Formula & Functional & Result \\
\hline
Fm-3m LaSb(100) on R-3m Ti5Al2C3(0001) & r2SCAN+rVV10 & work of interfacial separation 2.26 J m⁻²; shortest nearest-neighbor distance across the interface 2.73 Å; contact potential difference Φ(LaSb) − Φ(Ti$_5$Al$_2$C$_3$) -1.08 eV \\
PdGa(110) (P2$_1$3)/PtSn(10-10) (P6$_3$/mmc) junction & r2SCAN+rVV10 & work of interfacial separation 2.27 J m⁻²; shortest nearest-neighbor distance across the interface 2.49 Å; contact potential difference Φ(PdGa) − Φ(PtSn) 0.33 eV \\